Calculated properties

amorphous In-Ga-Zn oxide (In:Ga:Zn = 5:1:3), O atom (of those within 4 Å) whose 1s level changes most at an O vacancy (charge 0) | r2SCAN with half a core hole (remark: such values missed their lab check; a learned potential made the glass; some sites may ionize in a larger cell; some sites aren't minima in HSE06) | O K-edge XAS onset shift vs. the same atom without the defect (mean of 21 sites): -0.45 eV | shift in the O K-edge onset energy relative to the same atom in the defect-free structure, lowest value among 21 sites: -1.55 eV | O K-edge absorption onset shift relative to the same atom without the defect, maximum over 21 sites: 0.23 eV | standard deviation (1σ) of the O K-edge absorption onset shift over 21 sites: 0.39 eV | O K-edge XANES onset energy shift with respect to the same atom in the defect-free host, averaged over the 6 sites where the absorber is bonded to 2 In and 1 Ga: -0.29 eV | O K-edge XANES onset energy shift with respect to the same atom in the defect-free host, averaged over the 5 sites where the absorber is bonded to 3 In and 1 Zn: -0.53 eV
aqueous-phase [Zr(C3H6NO3)(OH)3(H2O)], distorted octahedral, singlet, ligand bound by 1 amine N and 1 carboxyl O, protonated at alcohol O; ligand, in any protonation state: L-serinate | B3LYP-D4/C-PCM with no outer waters | distance from the Zr center to the coordinated carboxyl oxygen: 2.162 Å | r(Zr–N_amine): 2.413 Å | shortest Zr–O(hydroxo) bond distance: 1.998 Å | max. zirconium–hydroxide bond length r(Zr–OH): 2.012 Å | Zr–OH2 bond length: 2.334 Å
aluminum nitride AlN, Y-vacancy pair (Y_Al–V_N), charge 0, spin 1/2, about Cs symmetry, nucleus: N with 4 Al at 1.87 to 1.89 Å, 4.18 Å from the atom with the most spin, mean of 2 alike | DFT-HSE06 | ¹⁴N principal hyperfine coupling constant (smallest in magnitude): 7.14 MHz | ¹⁴N HFC principal value A_ii (second largest in magnitude): 7.27 MHz | largest-magnitude principal value of the ¹⁴N hyperfine tensor: 10.5 MHz | core-polarization correction to the ¹⁴N Fermi-contact hyperfine coupling: -0.82 MHz
S at the C site with added H near the interface between SiO2 and 4H-SiC(11-20), d = 2.2 Å into 4H-SiC from interface 1 | DFT-r2SCAN (remark: one site in one model; not checked against measurements) | reaction energy ΔE for passivation with H2 molecules as the atom reservoir (ΔE < 0 if exothermic, E_F at midgap in 4H-SiC): -0.21 eV
non-crystalline In2O3, O atom (neighbours In at 2.04 Å (which has 4 O), In at 2.10 Å (5 O), In at 2.10 Å (6 O); 2.86 Å from the defect) at an O vacancy holding one H (charge +1; as H on metal; the missing O was bonded to 4 In; nearest metals In at 2.0 Å, In at 2.3 Å, In at 2.4 Å, In at 2.8 Å and In at 4.0 Å) | DFT-r2SCAN (remark: such values missed their lab check; a learned potential made the glass; the sign means little, as η is near 1) | ¹⁷O C_Q: -4.60 MHz | electric field gradient asymmetry parameter: 0.93
bare TiN(111), ending in Ti, recoil ejection of Ti from the surface, 0.93 nm² slab at 0 K, outermost Ti with 3 bonds to substrate N, launched at 7.34 eV along the outward normal, single run | r2SCAN molecular dynamics | sphere-integrated magnetic moment on the Ti after 93.53 fs: 2.35 μ_B | sphere-integrated magnetic moment on the Ti after 113.18 fs: 2.39 μ_B | sphere-integrated magnetic moment on the Ti after 138.44 fs: 2.41 μ_B
loss of Cl from Al(CH3CH(CH2)CH3)Cl* to form Al(CH3CH(CH2)CH3)* and Cl* on the mixed Al/Ru termination of RuAl(110) | rev-vdW-DF2 | d_TS(Al-Cl), breaking bond: 2.65 Å | magnitude of the imaginary vibrational wavenumber at the saddle point, slab kept rigid: 60 1/cm | Bader charge on the adsorbate in the transition state (net): 0.43 e | ΔE_ZPE‡ for the forward reaction: 0.03 eV
HfZrO4 (Pc), Ga on Hf's site next to W on Hf's site, polar orthorhombic phase, Hf and Zr in alternate (001) planes, charge -2, spin 3/2, about C1 symmetry, nucleus: W with 6 O at 2.05 to 2.20 Å, part of the defect and with the most spin | DD-PBE0 on HSE06 geometries (remark: transition-metal guests' couplings missed their lab check; the orbital term is left out, and may be large; the isotropic part lacks core polarization) | axial hyperfine parameter b for ¹⁸³W (with A∥ = a + 2b): -2.99 MHz
wurtzite Ga0.67Sc0.33N(0001) capacitor with short-circuited Ag(111) electrodes, 8-cation-layer monodomain film, zigzag-chain ordering of the minority cation, abrupt interfaces, face-centered cubic silver strained to match | PBEsol on r2SCAN+rVV10 geometries (remark: the same calculation in HSE06 missed its lab check) | electron Schottky barrier height with polarization pointing away from the interface: 2.10 eV | electron Schottky barrier height with polarization pointing toward the interface: 1.39 eV | Φ_p (P pointing away from the interface): 0.90 eV | hole injection barrier at the electrode to which the polarization points: 1.61 eV
glassy Si4O5N2, reaction Si-N + HCl → Si-Cl + H-N of one molecule with one Si-N bond, breaking one 1.62 Å bond, chosen for its low saddle-point energy, between an attacked Si with 4 N ligands and a leaving N linking 2 Si at an angle of 142° | r2SCAN on r2SCAN+rVV10 geometries (remark: the same calculation in r2SCAN+rVV10 missed its lab check on reaction energies; a learned potential made the glass; the attacked bond doesn't fully break) | Δ_rE relative to the infinitely separated molecule and glass, negative if exoergic: -0.63 eV
amorphous InGaZnO4 of low density (5.53 g/cm³), O atom (neighbours Ga at 1.85 Å (which has 4 O), Ga at 1.87 Å (4 O), In at 2.21 Å (5 O); 2.94 Å from the defect) at an O vacancy (charge 0; the missing O was bonded to 2 In and 1 Ga; nearest metals Ga at 1.8 Å, In at 1.8 Å, In at 2.7 Å, Ga at 2.9 Å and Zn at 3.3 Å), 1 eV broadening, energy scale calibrated to ZnO's measured peak | r2SCAN with a full core hole (remark: such values missed their lab check; a learned potential made the glass) | O K-edge absorption threshold (taken at a cross-section of 0.25 Mb): 532.20 eV | spectral centroid E_c of the oxygen K-edge absorption in the range 528 to 548 eV: 538.84 eV | oxygen K-edge absorption peak energy (1st of 4 peaks): 534.8 eV | absorption peak position E_peak at the O K edge (peak 2 of 4): 539.0 eV | energy position of peak 3 of 4 in the O K-edge absorption spectrum: 542.3 eV | O K-edge XANES peak energy (peak 4 of 4): 545.2 eV
cubic Si (Fd-3m, cubic), Hf_Si at the extrinsic Frank partial, Burgers vector 1/3⟨111⟩, line along ⟨110⟩, fault plane (111), core structure: 5/7 ring, with every atom fourfold, one defect per 15.4 Å of line | dielectric-dependent r2SCAN hybrid on r2SCAN geometries (remark: the same calculation in r2SCAN missed its lab check) | defect–dislocation binding energy for q = 0, positive for attraction: 2.15 eV
amorphous In-Zn oxide (In:Zn = 1:5), O atom (bonded to 1 In and 3 Zn; 3.71 Å from the defect) at interstitial H (charge +1; as a hydroxyl; nearest metals Zn at 2.2 Å, Zn at 2.4 Å, Zn at 2.4 Å, Zn at 2.7 Å and In at 2.7 Å) | LAK on r2SCAN geometries (remark: such values missed their lab check; a learned potential made the glass; includes a lasting rearrangement of the glass) | ¹⁷O C_Q: 2.37 MHz
α-cristobalite SiO2(101) surface with 4.9 single silanol groups per nm², band of the O-H stretch of hydrogen-bonded OH bonded to Hf and Si (one mode per cell) at the reacting site before the step O-HfCl3* + H → O-HfCl2* + HCl (earlier: HfCl4 binds at O-H and loses Cl as HCl), cell area 1.6 nm² | DFT-PBEsol (remark: such values missed their lab check in r2SCAN+rVV10) | ν̃_harm: 3267 1/cm
amorphous In-Ga-O with In:Ga = 3:1, O atom (bonded to 4 In at 2.09 to 2.25 Å) (the higher in coupling of 2 such), pristine, quenched model 8 | DFT-r2SCAN (remark: such values missed their lab check; a learned potential made the glass) | ¹⁷O C_Q: -1.62 MHz | electric field gradient asymmetry parameter: 0.67
ScCp3 adsorbed on Al/Sc-terminated Al3Sc(111) precovered with 6.9 H per nm², surface cell area 2.03 nm² | rev-vdW-DF2 (remark: the surface itself rearranges; the search may have missed a lower arrangement of the layer) | closest C(ads)–Sc(surf) contact: 2.47 Å | maximum Sc-C bond length within the adsorbate: 2.52 Å | length of the longest C-C bond within the adsorbed species: 1.45 Å
antiferrodistortive O3SrTi, Re at the Ti position (Re_Ti), charge +1, spin 1, about C1 symmetry, nucleus: Ti with 6 O at 1.90 to 2.00 Å, 3.91 Å from the atom with the most spin | r2SCAN on HSE06 geometries (remark: hardly checked against measurements for such a metal; some of the distortion may be the host's own; in a test radical the isotropic part was over 25% off the all-electron value) | ⁴⁷Ti Fermi contact term a_iso: 1.12 MHz | axial component of the ⁴⁷Ti hyperfine tensor, (A∥ − a_iso)/2: -0.24 MHz
amorphous Ga-Zn-O with Ga:Zn = 1:1, O atom (bonded to 1 Ga and 2 Zn; 3.36 Å from the defect) at an O vacancy holding two H (charge 0; as two H on metals; the missing O was bonded to 2 Ga and 1 Zn; nearest metals Ga at 1.7 Å, Ga at 2.9 Å, Ga at 3.1 Å, Zn at 3.6 Å and Ga at 3.7 Å) | HSE06 on r2SCAN geometries (remark: such values missed their lab check; a learned potential made the glass; includes a lasting rearrangement of the glass) | ¹⁷O C_Q: 5.29 MHz
fully strained Al0.25Ga0.75As epilayer on GaAs(001), Al atom (bonded to 1 Ga at 2.39 Å and 3 As at 2.46 to 2.47 Å; bonded to the added Ga; 3.5 Å into the Al0.25Ga0.75As from the interface) at Ga on As's site (charge -2; 5.0 Å into the Al0.25Ga0.75As from the interface) in a stack | r2SCAN ΔSCF on HSE06 geometries (remark: atoms' shifts narrowly missed their lab check; one small model of the interface; the alloy is an ordered stand-in; the frozen core made Al's shifts 12% off in test molecules) | Al 2p CLS vs. the mean BE in the defect-free Al0.25Ga0.75As interior: -1.33 eV
Cu monomer on Al(111) with a quarter of the first-layer atoms replaced by In | transition-state theory on PBEsol (remark: not checked against measurements; the adatom is metastable, as it's lower once it enters or rearranges the surface; the added element's arrangement is assumed; the prefactor is assumed, and may be tenfold off) | surface exchange rate per path for the adatom at 25 °C: 3.7e+06 s⁻¹ | surface exchange rate per path for the adatom at 100 °C: 8.3e+07 s⁻¹ | surface exchange rate per path for the adatom at 250 °C: 3.1e+09 s⁻¹ | surface exchange rate per path for the adatom at 400 °C: 2.5e+10 s⁻¹
amorphous In-Ga-O with In:Ga = 2:1, O atom (bonded to 3 In; 3.14 Å from the defect) at an O vacancy (charge 0; the missing O was bonded to 2 In and 1 Ga; nearest metals In at 1.9 Å, In at 2.1 Å, Ga at 2.2 Å, In at 3.6 Å and In at 3.6 Å) | DFT-r2SCAN (remark: not checked against measurements; a learned potential made the glass; it may ionize in a larger cell; with the core hole its sign may differ) | initial-state O 1s core-level binding energy shift relative to the O average in the defect-free film: -0.28 eV | O 1s binding energy shift without final-state effects, relative to the same atom in the absence of the defect: 0.00 eV
amorphous Ga-Zn oxide (Ga:Zn = 2:1), Ga atom (bonded to 4 O; to 5 O without the defect; 2.50 Å from the defect) at an O vacancy (charge +2; the missing O was bonded to 2 Ga and 1 Zn; nearest metals Zn at 1.9 Å, Ga at 2.5 Å, Ga at 2.8 Å, Ga at 2.8 Å and Ga at 3.2 Å) | DFT-r2SCAN (remark: not checked against measurements; a learned potential made the glass; without the cell's charged background, about 0.2 eV higher per unit of positive charge; with the core hole its sign may differ) | initial-state Ga 1s core-level binding energy shift relative to the Ga average in the defect-free film: 0.41 eV | Ga 1s binding energy shift without final-state effects, relative to the same atom in the absence of the defect: 0.15 eV
aqueous-phase Si–Br bond breaking induced by the HF2⁻ ion in Si(SiH3)3–Br (model cluster for halogen-etched silicon), 2 extra explicit H2O, [etchant] = 1 M, associative pathway | ωB97M-V/SMD//B3LYP-D4 (remark: this method missed its lab check; rough, as its top isn't a saddle) | Gibbs energy of activation at 25 °C taken as the largest increase from the reactants or any preceding minimum: 28.9 kJ/mol | log10(k_Eyring/s⁻¹) per bond at 25 °C with 1 mol/L etchant: 7.7 | log10 k_Eyring (second order, per bond, k in L mol⁻¹ s⁻¹, dilute limit, 25 °C): 7.7
cubic GeSi (F-43m, cubic), recoil event initiated on the silicon sublattice, PKA coordinated by 4 Ge, 144-atom supercell, 0 K, recoil direction [-1 0.15 0.55], 46° from the direction to a bonded neighbor, impact parameter 1.1 Å with the Ge atom 4.5 Å ahead, single trajectory, PKA energy 29.7 eV | r2SCAN molecular dynamics | primary knock-on atom (PKA) kinetic energy E_k at a simulation time of 3.97 fs: 27.90 eV | primary knock-on atom (PKA) kinetic energy E_k at a simulation time of 4.78 fs: 27.18 eV | primary knock-on atom (PKA) kinetic energy E_k at a simulation time of 7.29 fs: 24.81 eV | primary knock-on atom (PKA) kinetic energy E_k at a simulation time of 10.8 fs: 22.81 eV | primary knock-on atom (PKA) kinetic energy E_k at a simulation time of 16.22 fs: 22.19 eV | primary knock-on atom (PKA) kinetic energy E_k at a simulation time of 25.18 fs: 10.72 eV
clean AlSb(110), reaction Sb(CH3)3(g) → Sb(CH3)2* + CH3* (dissociative adsorption; Sb(CH3)2 goes to the Sb atom and CH3 to the Al atom) at two bonded surface atoms (bare Al and bare Sb), 1.61 nm² cell | r2SCAN+rVV10 | ZPE(TS) − ZPE(adsorbed state): -0.08 eV | zero-point correction to E_TS, with the separated reactants as the zero of energy: -0.02 eV | ZPE shift of the initial-state adsorption energy (before reaction): 0.06 eV | difference in zero-point energy between the product and the separated reactants (product minus reactants): 0.02 eV
CHNH adsorbed on the Al/Cu-terminated (001) surface of η2-CuAl, indexed with b < c < a | rev-vdW-DF2 | closest C(ads)–Al(surf) contact: 2.02 Å | closest N(ads)–Al(surf) contact: 1.96 Å | length of the C–H bond in the adsorbed state: 1.10 Å | length of the C–N bond in the adsorbed state: 1.31 Å | length of the N–H bond in the adsorbed state: 1.03 Å
Sb at the Σ11 (332)[1-10] symmetric tilt grain boundary in bcc Mo, one solute atom per 0.93 nm² | DFT-PBEsol (remark: only its sign in r2SCAN was checked against measurements) | free-surface minus interface segregation energy per solute atom (Rice-Wang, negative = embrittling), with the solute at its as-cleaved surface site: -1.60 eV
borophosphosilicate glass with three B and two P to 14 Si (modelled as Si28B6P4O75), reaction Si-O + H2S → Si-SH + H-O of one molecule with one Si-O bond, at one 1.6 Å bond picked for a low product, with the attacked Si bonded to 4 O, and the leaving O to 1 B and 1 Si at an angle of 140° to the bond | r2SCAN+rVV10 (remark: barely checked against measurements; the glass is a bond-switching model; probably about 0.2 eV too low, to judge by coupled cluster on molecules) | transition-state energy relative to the gas-phase molecule and pristine glass: 2.01 eV | transition-state energy above the molecule's lowest state beside the bond: 2.40 eV
an α-In2Se3-type monolayer of In2Se2Te (Se-In-Se-In-Te from the bottom), the polar form is the one with its fourfold metal below, in a form with sixfold metals and the middle anion centred (AbCaB), on the polar form's lattice | DFT (LDA) (remark: not checked against measurements; rough, as the gap is nearly or fully closed; the gap closes away from the polar form, so it's sensitive to the k-mesh) | ΔE_tot w.r.t. the polar polymorph: 111.67 meV per 5-atom cell
Si–Si bond scission by OH⁻ in water for the silicon model cluster Si(SiH3)2(OH)–SiH3, 6 extra explicit H2O, [etchant] = 1 M, associative pathway | r2SCAN-D4/SMD//B3LYP-D4 (remark: this method missed its lab check; the change with temperature is unreliable) | log10(k_Eyring/s⁻¹) per bond at 80 °C with 1 mol/L etchant: 4.3
K substituting for Zr in amorphous ZrB2, site-averaged | PBEsol on r2SCAN geometries (remark: not checked against measurements; a learned potential made the glass) | substitution energy relative to bulk K and bulk Zr: 5.15 eV
rutile (O2Ti), Pd at the Ti position (Pd_Ti), charge -1, spin 1/2, about D2h symmetry, nucleus: Ti with 6 O at 1.87 to 2.00 Å, 3.58 Å from the atom with the most spin, mean of 4 alike | r2SCAN on HSE06 geometries (remark: hardly checked against measurements for such a metal; in a test radical the isotropic part was over 25% off the all-electron value) | ⁴⁷Ti Fermi contact term a_iso: 1.07 MHz | axial component of the ⁴⁷Ti hyperfine tensor, (A∥ − a_iso)/2: 0.77 MHz